Simulation summary

DFT-r2SCAN run on (111) twin grain boundary in MnP-type NiSi decorated with interstitial B atoms, GB solute coverage = 0.88 atoms nm⁻² finished: min. B-Ni interatomic distance, d_min = 2.00 Å, min. B-Si interatomic distance, d_min = 2.11 Å, grain boundary expansion relative to the clean boundary, measured along the boundary normal = 0.05 Å